Simulation summary

formula; symmetry; case; method; result
Gd2(CN2)NBr; No. 65; (201) surface plane; DFT-r2SCAN; surface energy 0.65 J/m2
CuAu-type LiBi; -; -; r2SCAN+rVV10; volume 23.5 Å³/atom
SrGa4O7; No. 15; (111) surface plane; DFT-r2SCAN; surface energy 1.10 J/m2
KGaSb4; No. 62; -; DFT-r2SCAN; "shear modulus 17 GPa; Young's modulus 41 GPa"